ScAlN<sub>2</sub> (space group R-3m, no. 166) was studied in PBEsol, where its unit-cell parameter a equals 3.024 Å, its cell parameter along the c axis equals 29.57 Å, its calculated density equals 4.252 g/cm³ and its average nearest-neighbor distance ⟨d<sub>NN</sub>⟩ equals 2.121 Å.